Calculated properties

| Formula | Space group | Theory | Remark | Result |
|---|---|---|---|---|
| barium gallate | P6₃22, #182 | HSE06 | - | computed band gap Eg 4.82 eV |
| GaSe2 | P-1 | r2SCAN+D4 | - | crystallographic density Dx 4.87 g/cm^3; energy relative to competing phases 89 meV/atom |
| Mn1 O4 Ta1 | P1̄, #2 | r2SCAN+U | - | computed band gap Eg 1.35 eV |
| Zn5In2S8 | I-4m2 | r2SCAN | - | hydrogenic donor ionization energy ED 34.4 meV; donor Bohr radius 22.3 Å; ε_static (point-charge screening) 9.4 |
| monazite-type neodymium orthoarsenate(010) surface | - | r2SCAN | - | γ_surf 0.69 J/m^2 |
| schneiderhöhnite (Fe₄As₅O₁₃) | - | r2SCAN+U | - | ΔG_OH* 0.78 eV |
| ordered In₀.₅Ga₀.₅Sb | I4̄2d, #122 | r2SCAN+rVV10 | - | elongation of the Wulff polyhedron 1; flatness of the Wulff construction 1.019; Wulff area fraction of the main facet family 52 %; ⟨γ⟩_Wulff 0.62 J/m^2; formation energy of a 5 nm nanoparticle -0.042 eV per atom; degree of sphericity of the equilibrium crystal habit 0.94 |
| Sm2Sn2O7 | Fd-3m | r2SCAN | 4f moments left out | total magnetic moment per atom 0.00 μ_B/atom |